Calculated properties

We ran LAK on r2SCAN geometries on an O atom (bonded to 2 In, 1 Ga and 1 Zn at 1.85 to 2.29 Å) in a-InGaZnO₄ (cooling rate 3 K/ps) (undefected host, quenched structure no. 2) (remark: such values missed their lab check; a learned potential made the glass) and found that its quadrupole coupling C_Q of ¹⁷O is 4.06 MHz.

When the hydrogen-phosphorus pair (Hᵢ–P_{Si}) in orthorhombic Si₂N₂O (Cmc2₁, orthorhombic) (charge +1, spin 1/2, about C1 symmetry, nucleus: Si with 1 O at 1.62 Å and 3 N at 1.72 to 1.74 Å, 2.82 Å from the atom with the most spin) is calculated with HSE06 (remark: this charge is never the stable one; the isotropic part lacks core polarization), the principal ²⁹Si hyperfine value (smallest in size) is -1.01 MHz, the principal ²⁹Si hyperfine value (middle in size) is -1.05 MHz and the principal ²⁹Si hyperfine value (largest in size) is -2.69 MHz.

We ran transition-state theory on r2SCAN+rVV10 on one NH3 molecule in glassy SiO₂ of low density (remark: not checked against measurements; the glass is a bond-switching model; may hold only below about 10^2 Pa; uncertain by an order of magnitude or more; a real film may be far more permeable; in some cells the top is approximate, as no saddle converged, or what the saddle joins is unconfirmed, or a lower path may be missing, or one of the path's saddles is unconfirmed, so the barrier may be too low) and found that its log10 of the permeability in mol/(m s Pa) (dilute gas, 25 °C, median over 5 cells) is -13.0.

When the aqueous [HfCl(OH)(H₂O)₆]²⁺ ion (dodecahedral, S = 0) is calculated with ωB97M-V/SMD//B3LYP-D4 with 12 explicit outer waters, the total intrinsic atomic orbital charge on the outer waters is 0.68 e.

We ran r2SCAN-D4//ωB97X-D3(BJ) on the gas-phase dissociation HfF(NMe2)2 → Hf(NMe2)2 + F (remark: not checked against measurements) and found that its bond dissociation energy at 0 K is 7.13 eV.

We ran B2GP-PLYP-D3(BJ)//ωB97X-D3(BJ) on the gas-phase dissociative ionization e⁻ + ZnEt(OSiMe3) → ZnEt + OSiMe3⁺ (rearranged) + 2 e⁻ (remark: not checked against measurements) and found that its thermochemical threshold energy at 0 K is 10.53 eV.

When substitutional Ti at a site 2.3 Å below the Pd(111) surface is calculated with rev-vdW-DF2 (remark: this method missed its lab check on pure metals), the substitution energy (Ti taken from solid Ti, Pd returned to solid Pd) is -3.62 eV and the segregation energy (from the like site 4.5 Å deep, negative if this site is favored) is -0.24 eV.

When the reaction N(surface) + 3 HCl(g) → 3 Cl(surface) + NH3(g) on initially bare GaN(10-10), after replacing 3.0 N per nm² by 3 Cl each (0.99 nm² cell) is calculated with rev-vdW-DF2//r2SCAN+rVV10 (remark: not checked against measurements; a rebuilt layer, which a real surface needn't reach), the mean reaction energy (from zero up to this coverage) is -3.49 eV and the mean reaction energy (from 2.0 per nm² up to this coverage) is -2.65 eV.

We ran r2SCAN-D4//ωB97X-D3(BJ) on the gas-phase dissociative electron attachment e⁻ + GaCl2(StBu) → GaCl2 + StBu⁻ (remark: not checked against measurements) and found that its thermochemical threshold energy at 0 K is 1.28 eV.

When a Zn atom (bonded to 2 Cl) of gaseous zinc dichloride (ZnCl2) (molecule in vacuo) is calculated with RPBE ΔSCF on r2SCAN+rVV10 geometries (remark: its lab check passed, but lacked some of these elements), the core-level Zn 2p3/2 binding-energy shift (relative to Zn bonded to 2 C in gaseous ZnMe2) is 1.97 eV.

When an isolated pair of neutral Mo and Rh atoms (lowest electronic state found, head-on collision, by centre-of-mass energy) is calculated with scalar-relativistic r2SCAN (remark: not checked against measurements), the distance of closest approach (at 1 eV) is 1.721 Å, the distance of closest approach (at 3 eV) is 1.653 Å, the distance of closest approach (at 10 eV) is 1.517 Å, the distance of closest approach (at 30 eV) is 1.344 Å, the distance of closest approach (at 100 eV) is 1.120 Å and the distance of closest approach (at 300 eV) is 0.908 Å.

When interstitial H next to interstitial H in wurtzite AlN (P63mc) (charge -1, spin 1/2, about C3v symmetry, nucleus: Al with 4 N at 1.87 to 1.90 Å and 1 H at 2.00 Å, 2.0 Å from the atom with the most spin, mean of 3 alike) is calculated with r2SCAN on HSE06 geometries (remark: this charge is never the stable one; the isotropic part lacks core polarization), the isotropic ²⁷Al hyperfine coupling a is -7.77 MHz and the axial ²⁷Al hyperfine coupling b (A∥ = a + 2b) is 0.92 MHz.

We ran harmonic transition-state theory on r2SCAN+rVV10//rev-vdW-DF2 on the reaction Ni(iPr-dad)* → Ni(CH3CH(CH3)NCHCHNC(CH3)CH3)* + H* on Ni/Si-terminated NiSi(111) (iPr-dad: 1,4-diisopropyl-1,4-diazabutadiene) (remark: the same calculation in rev-vdW-DF2 missed its lab check on barriers; the barrier may be far too high, as the path may not begin at the reactant's lowest pose) and found that its log10 of the forward rate constant in s⁻¹ (200 °C) is 3.7, its log10 of the forward rate constant in s⁻¹ (300 °C) is 5.3, its log10 of the forward rate constant in s⁻¹ (400 °C) is 6.4 and its log10 of the backward rate constant in s⁻¹ (300 °C, per site at unit coverages) is 2.8.

We ran PBE0-D3(BJ)//ωB97X-D3(BJ) on gaseous InF(OH)2 (name: fluorodihydroxoindium) (remark: not checked against measurements) and found that its vertical ionization energy is 11.32 eV, its adiabatic ionization energy is 10.58 eV, its vertical electron affinity is 0.76 eV, its adiabatic electron affinity is 1.65 eV and its anion vertical detachment energy is 2.80 eV.

When the S(O)₂(OH)(OOH) + Ge(OH)₂(SiH₃)₂ reaction yielding H₂SO₄ + Ge(OH)₂(SiH₃)(OSiH₃) in water (pure water as a continuum only, non-dissociated solutes at 1 mol/L) is calculated with ωB97M-V/SMD//B3LYP-D4 (remark: checked against only a few measurements), the Gibbs energy of reaction at 25 °C is -478.7 kJ/mol and the electronic energy of reaction is -484.0 kJ/mol.

When an aluminum vacancy (V_{Al}) in tetragonal CuAl₂ (I4/mcm, tetragonal) is calculated with r2SCAN + transition-state theory with r2SCAN vibrations (remark: this method missed its lab check on diffusion in compounds), the log10 of the defect's own diffusion coefficient in cm²/s at 300 °C (along c) is -7.4.

When anatase TiO2 ((100) film at -2% biaxial strain, space group Imma, the ideal anatase cell's axes, single domain at 0 K and fixed strain) is calculated with PBEsol (remark: the same calculation in r2SCAN+rVV10 missed its lab check), the permittivity between fields of ±1 MV/cm (normal to the film) is 85.1, the polarization induced by 1 MV/cm (normal to the film) is 7.45 μC/cm² and the energy density stored at 1 MV/cm (normal to the film) is 3.65 J/cm³.

When the reaction Si-F + HBr → Si-Br + HF of one molecule with one Si-F bond in amorphous silicon oxyfluoride (SiOF) whose F atomic fraction is 7% (represented by Si₃₆F₈O₆₈) (attack at a single representative 1.58 Å bond, on a four-coordinate Si with F at 1.58 Å and O at 1.60, 1.60 and 1.63 Å, departing F bound to 1 Si) is calculated with transition-state theory on r2SCAN+rVV10 (remark: not checked against measurements; the glass is a bond-switching model; may be several orders of magnitude too high; no tunnelling or back reaction), the log10 of the rate constant in s⁻¹ (once the molecule is beside the bond, 25 °C) is -17.2 and the log10 of the rate per bond in s⁻¹ (in equilibrium with the gas at 1 bar, 25 °C) is -22.3.

We ran r2SCAN ΔSCF on r2SCAN+rVV10 geometries on a surface O atom (bonded to 2 Hf, and to Mo of the adsorbate; 0.4 Å below the adsorbate-free surface's top heavy atom) beside the adsorbed product of the step N-H* + MoO2Cl2 → N-MoO2Cl* + HCl on aminated monoclinic HfO₂(001) slab with 3.8 NH₂ and 3.8 OH per nm², both in bridge sites (surface concentration Γ = 0.95 nm⁻²) (remark: its lab check passed, but had no case like this; the surface is metastable, as it has a lower form; the product may have lower forms) and found that its core-level O 1s binding energy (from the vacuum level of the adsorbate-free surface, calibrated to one measured line) is 535.03 eV, its core-level O 1s binding-energy shift (relative to the substrate's own line) is 0.32 eV, its initial-state part of the O 1s shift (relative to the substrate's own line) is 0.35 eV and its final-state (screening) part of the O 1s shift (relative to the substrate's own line) is -0.03 eV.

We ran B3LYP-D4/C-PCM with 12 explicit outer waters on aqueous [SiO2(OH)2]²⁻ (tetrahedral, singlet) and found that its mean bond length from Si to oxo is 1.610 Å, its mean bond length from Si to hydroxide is 1.679 Å, its mean number of hydrogen bonds donated to the outer waters is 2 and its mean number of hydrogen bonds accepted from the outer waters is 8.

We ran r2SCAN on an O atom (neighbours Zn at 1.95 Å (which has 4 O), Zn at 2.04 Å (4 O), In at 2.13 Å (6 O), In at 2.32 Å (6 O)) in amorphous In-Ga-Zn oxide (In:Ga:Zn = 4:2:3) (defect-free, quenched sample 5) (remark: not checked against measurements; a learned potential made the glass) and found that its initial-state O 1s binding-energy shift (relative to its element's mean in the defect-free film) is -0.06 eV.

When diffusion of subsurface H toward the stepped Mo(321) surface (14.4 hydrogen adatoms per square nanometer (8 per cell), all left on the surface but the most weakly bound, which reaches its best buried site no deeper than 2.15 Å from its best site 2.15 to 4.3 Å down) is calculated with rev-vdW-DF2 (remark: not checked against measurements), the overall barrier (without zero-point energy) is 0.27 eV, the zero-point correction to the barrier is -0.04 eV and the rate prefactor (300 °C) is 1.1e+13 s⁻¹.

We ran r2SCAN on Hf₀.₅Zr₀.₅O₂ with the monoclinic P21/c structure, N incorporated on 6.25% of anion sites, O-site vacancies (3.12%) providing charge compensation (relaxed lattice parameters and positions (zero stress), one Hf₁₆Zr₁₆O₅₈N₄ SQS, no configurational averaging) and found that its mean static permittivity (at fixed strain) is 18.6, its lowest principal static permittivity (at fixed strain) is 16.2, its middle principal static permittivity (at fixed strain) is 19.6 and its highest principal static permittivity (at fixed strain) is 19.9.

When the reaction Ni* + Cl* + Hdmae(g) → Ni(dmae)* + HCl(g) (dmae = 2-dimethylaminoethoxide) at a top Ni atom (originally bonded to 5 Cl) on NiCl₂(101̄4) facet (periodic surface cell, 1.44 nm² in area) is calculated with RPBE//r2SCAN+rVV10 (remark: not checked against measurements), the reaction energy of the ligand's uptake is 0.30 eV.